An O atom (in Cl2HO3Si; bonded to 2 O) of the adsorbed product of the step O-SiHCl2* + O3 → O-SiCl2(OOOH)* (earlier: SiHCl3 binds at O-H and loses Cl as HCl) on OH-terminated α-cristobalite SiO₂(101) bearing 4.9 single Si–OH groups per square nanometer (at a coverage of 0.61/nm²) was studied in r²SCAN+rVV10 (remark: the product may have lower forms), where its smallest bonded O–O distance equals 1.40 Å, its O-O bond length (max) equals 1.48 Å and its height relative to the topmost heavy atom of the surface before adsorption equals 2.2 Å.